Relaxed structures from a DFT study of an O vacancy near the interface of HfO2 on GaN(0001)

They can include metastable forms and reference structures, such as a clean host or a free molecule. Learned potentials proposed many of the starting structures, and made any amorphous part.

A reaction's end (Ga75H6Hf36N75O72, charge +2), relaxed in HSE06:
264
Lattice="11.4785 0 0 -0.4415 11.47 0 0.3635 -0.1144 23.3649" pbc="T T T"
N 6.722 0.44 0.082
N 8.958 2.625 0.057
N 5.789 3.393 0.053
N 2.554 3.996 0.113
N 10.994 4.73 0.122
N 0.976 10.268 0.128
N 0.569 1.62 0.157
N 4.873 6.419 0.173
N 1.824 7.028 0.202
N 10.238 7.894 0.155
N 6.998 8.658 0.226
N 4.152 9.362 0.244
N 8.013 5.656 0.271
N 3.663 0.995 0.371
N 9.322 10.949 0.355
Ga 4.385 4.585 0.712
Ga 8.482 0.872 0.791
Ga 10.726 2.932 0.816
Ga 7.555 3.804 0.768
Ga 1.256 5.263 0.847
Ga 9.838 6.104 0.831
Ga 0.553 8.448 0.751
Ga 8.806 9.106 0.777
Ga 2.783 10.617 0.778
Ga 5.394 1.645 0.864
Ga 2.243 2.209 0.91
Ga 3.544 7.624 0.95
Ga 5.839 10.107 0.864
Ga 6.638 6.875 0.965
Ga -0.343 11.414 0.998
N 7.583 3.823 2.748
N 4.451 4.58 2.717
N 0.516 8.405 2.735
N 8.473 0.781 2.76
N 5.384 1.552 2.799
N 2.27 2.267 2.841
N 10.682 3.014 2.791
N 1.36 5.321 2.794
N 9.787 6.102 2.785
N 8.883 9.149 2.756
N 5.829 9.989 2.81
N 2.73 10.678 2.77
N 6.674 6.865 2.864
N 3.579 7.632 2.86
N -0.369 11.436 2.894
Ga 6.717 0.289 3.432
Ga 3.619 0.989 3.408
Ga 8.907 2.549 3.417
Ga 5.806 3.343 3.392
Ga 2.711 4.064 3.412
Ga 11.086 4.804 3.433
Ga 8.026 5.592 3.432
Ga 4.897 6.337 3.436
Ga 1.798 7.114 3.421
Ga 10.226 7.899 3.392
Ga 7.13 8.675 3.429
Ga 4.061 9.435 3.418
Ga 0.985 10.155 3.438
Ga 9.313 10.93 3.421
Ga 0.507 1.764 3.477
N 6.716 0.245 5.376
N 3.619 0.993 5.362
N 0.508 1.77 5.428
N 8.916 2.535 5.394
N 5.823 3.312 5.351
N 2.725 4.064 5.373
N 11.1 4.817 5.403
N 8.023 5.593 5.385
N 4.924 6.352 5.384
N 1.822 7.115 5.378
N 10.224 7.887 5.361
N 7.14 8.651 5.383
N 4.059 9.411 5.372
N 0.963 10.163 5.393
N 9.336 10.933 5.378
Ga 8.472 0.74 6.013
Ga 5.389 1.517 5.973
Ga 2.299 2.268 5.98
Ga 10.67 3.046 6.049
Ga 7.583 3.811 6
Ga 4.497 4.57 5.995
Ga 1.397 5.333 6.002
Ga 9.783 6.113 6.011
Ga 6.691 6.871 6.011
Ga 3.596 7.631 5.993
Ga 0.5 8.382 6.019
Ga 8.902 9.152 6.021
Ga 5.82 9.928 6.003
Ga 2.736 10.679 5.995
Ga 11.104 11.436 5.998
N 5.41 1.495 7.919
N 2.31 2.259 7.935
N 4.516 4.56 7.943
N 2.736 10.673 7.944
N 11.552 -0.025 7.963
N 8.482 0.722 7.975
N 7.6 3.8 7.964
N 1.409 5.33 7.972
N 9.778 6.109 7.979
N 6.696 6.866 7.977
N 3.598 7.621 7.955
N 0.494 8.371 7.98
N 8.909 9.156 7.982
N 5.821 9.913 7.954
N 10.69 3.049 8.084
Ga 3.655 0.986 8.537
Ga 2.755 4.043 8.532
Ga 0.965 10.165 8.548
Ga 6.708 0.211 8.592
Ga 0.581 1.724 8.559
Ga 8.874 2.494 8.569
Ga 5.829 3.266 8.559
Ga 11.122 4.901 8.602
Ga 8.015 5.59 8.606
Ga 4.922 6.351 8.583
Ga 1.842 7.121 8.593
Ga 7.142 8.658 8.62
Ga 4.062 9.401 8.58
Ga 9.361 10.922 8.637
Ga 10.202 7.883 8.652
N 6.736 0.195 10.54
N 3.684 0.985 10.465
N 5.862 3.234 10.498
N 2.794 4.019 10.466
N 4.891 6.345 10.549
N 4.048 9.399 10.536
N 0.961 10.171 10.481
N 0.596 1.763 10.623
N 8.928 2.474 10.607
N 7.995 5.571 10.567
N 1.815 7.099 10.574
N 10.191 7.863 10.62
N 7.134 8.669 10.572
N 9.391 10.927 10.6
Ga 10.709 3.049 10.709
N 11.128 4.879 10.657
Ga 2.437 2.259 11.117
Ga 7.585 3.774 11.125
Ga 4.552 4.521 11.101
Ga 1.518 5.267 11.121
Ga 6.67 6.896 11.121
Ga 0.483 8.421 11.102
Ga 2.728 10.694 11.069
Ga 8.469 0.651 11.213
Ga 5.432 1.466 11.194
Ga 3.576 7.643 11.173
Ga 5.788 9.922 11.23
Ga 11.155 11.404 11.207
Ga 8.885 9.151 11.339
Ga 9.692 6.128 11.355
O 4.832 4.222 12.924
O 2.104 5.216 12.932
H 8.838 9.244 12.895
O 2.535 10.966 12.86
O 0.39 0.045 13.045
O 5.449 1.201 13.005
O 2.63 2.332 12.997
H 10.961 3.601 13.044
O 7.642 3.673 13.009
O 6.4 6.915 12.96
O 0.62 8.555 12.975
O 8.338 0.623 13.115
O 3.358 7.843 13.057
O 5.64 9.9 13.095
O 9.254 6.154 13.151
H 11.188 4.152 13.531
Hf 1.537 6.967 13.867
Hf 0.856 1.816 13.955
Hf 6.452 5.124 14.001
Hf 3.947 0.749 14.163
Hf 8.692 2.38 14.206
Hf 5.094 8.029 14.17
Hf 1.215 10.112 14.288
Hf 3.43 4.313 14.38
Hf 6.781 11.026 14.539
O 11.441 5.849 14.626
O 4.729 6.059 14.601
O 10.51 1.635 14.915
O 6.758 8.97 14.998
O 1.908 0.779 15.125
O 1.543 3.39 15.133
Hf 9.455 6.138 15.107
O 3.023 10.397 15.168
O 9.166 3.974 15.343
O 2.424 5.873 15.399
O 1.404 8.239 15.445
O 7.546 1.622 15.51
O 3.961 2.454 15.494
O 7.458 6.152 15.536
O 5.504 0.28 15.558
O 5.904 4.046 15.638
O 11.304 10.199 15.734
O 8.444 10.733 15.836
O 4.252 8.356 16.087
O 9.669 7.93 16.226
Hf 0.71 4.882 16.32
Hf 10.625 0.217 16.558
Hf 5.842 2.197 16.705
Hf 7.803 8.892 16.677
Hf 4.113 10.33 16.884
O 10.152 5.366 17.02
Hf 2.901 7.147 16.966
Hf 2.441 2.202 17.064
O 4.475 5.777 17.238
Hf -0.005 8.654 17.154
O 6.143 10.087 17.2
Hf 6.412 5.445 17.278
Hf 9.295 3.445 17.418
O 11.499 3.372 17.392
O 2.376 4.327 17.409
O 0.815 1.045 17.5
O 0.794 6.614 17.453
O 7.324 3.539 17.595
O 3.571 0.565 17.669
O 6.856 7.403 17.802
O 2.061 8.975 17.823
O 9.735 1.533 17.901
O 4.409 2.901 18.139
O 10.44 10.252 18.064
O 6.09 0.925 18.341
O 8.088 9.502 18.692
Hf 3.678 4.789 18.891
O 4.335 9.892 18.912
Hf 10.646 5.914 18.951
O 8.678 5.984 18.981
O 3.105 6.821 19.021
Hf 11.561 2.191 19.11
O 10.821 7.891 19.114
O 5.797 5.024 19.234
Hf 6.306 10.569 19.195
O 2.142 2.537 19.251
O 10.121 3.778 19.424
Hf 4.332 1.226 19.576
Hf 7.679 7.549 19.703
Hf 2.806 8.882 19.726
Hf 9.595 10.399 19.902
O 11.338 0.534 20.248
O 8.349 0.13 20.405
O 1.68 5.017 20.422
O 2.203 10.621 20.414
O 6.316 8.944 20.493
O 5.603 2.531 20.629
O 5.691 0.111 20.753
O 1.355 7.811 20.949
O 9.015 8.57 20.867
O 3.998 4.665 21.05
Hf 6.155 4.428 21.1
O 10.393 5.876 21.075
O 11.673 2.897 21.182
O 7.989 3.43 21.2
O 3.961 7.869 21.174
O 2.961 1.481 21.319
O 6.838 6.463 21.252
O 11.033 9.905 21.335
Hf 10.844 7.89 21.404
Hf 7.103 1.343 21.482
Hf 2.159 3.304 21.471
Hf 2.666 6.422 21.534
Hf 1.376 -0.054 21.621
Hf 10.009 3.924 21.596
Hf 5.736 8.051 22.152
H 3.973 0.969 22.719
H 8.243 5.779 22.65
H 9.788 10.815 22.711
